Calculated properties

Calculations on a vacancy of O next to a vacancy of Y in cubic Y2O3 (space group Ia-3) (charge 0, spin 1/2, on the Y site with 6 O at a mean 2.28 Å, about C1 symmetry, nucleus: Y with 6 O at 2.21 to 2.36 Å, 2.34 Å from the atom with the most spin) with DFT-HSE06 (remark: this charge is never the stable one; the isotropic part lacks core polarization) yield a ⁸⁹Y principal hyperfine coupling constant (smallest in magnitude) of 5.99 MHz, an intermediate-magnitude principal value of the ⁸⁹Y hyperfine tensor of 6.20 MHz and a largest-magnitude principal component of A(⁸⁹Y) of 6.60 MHz.